Calculated properties

Ce2MgNi2 in P4/mbm | r2SCAN meta-GGA | wavelength of the reflectance dip 480 nm | reflectivity at the dip wavelength 53 %
Ca2Rh4PtSb3 in P-4m2 | r2SCAN meta-GGA | V/N 20.4 A^3/atom
BaCa3(CO3)4 in R32 | r2SCAN meta-GGA (remark: elastically unstable) | theoretical density 3.06 g/cc
C12H28Cd3N30O2 in C2 | r²SCAN+rVV10 | conduction-band density-of-states effective mass 3.2 mₑ | effective DOS Nc (T = 300 K) 1.4e+20 cm⁻³ | spacing of the two lowest CBs 0.81 eV | hole effective mass 28 mₑ | mh* (DOS) 16 mₑ | effective density of states at the valence band edge at 300 K 1.6e+21 cm⁻³